Computed values

Na<sub>2</sub>Cd<sub>2</sub>F<sub>4</sub>BrCl (I4mm, tetragonal)
functional: r2SCAN+D4
remark: doubtful
hole conductivity effective mass (directional harmonic mean): 2.161 m0

Lu2Sc3AgSe8 (R3m)
functional: DFT (r2SCAN)
hole conductivity effective mass (directional harmonic mean): 0.728 m0

Sc<sub>2</sub>BiSbO<sub>8</sub> (Immm, orthorhombic)
functional: DFT (r2SCAN)
hole conductivity effective mass (directional harmonic mean): 1.639 m0

KHSe (Ama2)
functional: DFT (PBEsol)
remark: doubtful
hole conductivity effective mass (directional harmonic mean): 2.490 m0

Rb3CuI2 (Immm)
functional: DFT (r2SCAN)
remark: doubtful
hole conductivity effective mass (directional harmonic mean): 2.773 m0

InAlCl<sub>6</sub> (C2, monoclinic)
functional: BEEF-vdW
remark: doubtful
hole conductivity effective mass (directional harmonic mean): 2.590 m0

MgCdZn<sub>2</sub>O<sub>4</sub> (P-42m, tetragonal)
functional: DFT (PBEsol)
hole conductivity effective mass (directional harmonic mean): 0.481 m0
polycrystalline shear modulus in the Voigt-Reuss-Hill approximation: 32.52 GPa
VRH-averaged elastic modulus E: 89.87 GPa
elastic tensor component C<sub>11</sub>: 149.5 GPa
elastic tensor component C<sub>12</sub>: 117.1 GPa

CdMnS<sub>2</sub> (Pmm2, orthorhombic)
functional: DFT (r2SCAN)
remark: not the ground state
hole conductivity effective mass (directional harmonic mean): 0.439 m0
largest local spin magnetic moment μ<sub>spin</sub>: 4.447 μ_B

Al<sub>3</sub>PO<sub>7</sub> (R3m, rhombohedral)
functional: DFT (r2SCAN)
hole conductivity effective mass (directional harmonic mean): 2.754 m0

TaSe<sub>2</sub>H (R3m, rhombohedral)
functional: DFT-LDA
hole conductivity effective mass (directional harmonic mean): 1.286 m0
polycrystalline shear modulus in the Voigt-Reuss-Hill approximation: 37.60 GPa
VRH-averaged elastic modulus E: 92.17 GPa
elastic tensor component C<sub>11</sub>: 223.2 GPa
elastic tensor component C<sub>12</sub>: 61.27 GPa

NaCdPTe<sub>4</sub> (I-4, tetragonal)
functional: mBJ
hole conductivity effective mass (directional harmonic mean): 1.301 m0

Sn2Ge2S2TeSe (Pm)
functional: DFT-LDA
hole conductivity effective mass (directional harmonic mean): 0.321 m0
polycrystalline shear modulus in the Voigt-Reuss-Hill approximation: 20.34 GPa
VRH-averaged elastic modulus E: 51.45 GPa
highest Gamma-point phonon wavenumber of the calculated cell: 251.1 cm-1
Poisson's ratio (Voigt–Reuss–Hill average): 0.265

Ag2PbCdCl6 (R3)
functional: SOGGA
remark: doubtful
hole conductivity effective mass (directional harmonic mean): 1.598 m0

In<sub>2</sub>S<sub>2</sub>Se (Immm, orthorhombic)
functional: DFT (PBEsol)
remark: doubtful
hole conductivity effective mass (directional harmonic mean): 0.393 m0

Na5LiO6 (R32)
functional: DFT (r2SCAN)
hole conductivity effective mass (directional harmonic mean): 2.929 m0
highest Gamma-point phonon wavenumber of the calculated cell: 765.7 cm-1

SrSnS<sub>3</sub> (C2/m, monoclinic)
functional: AM05
hole conductivity effective mass (directional harmonic mean): 0.605 m0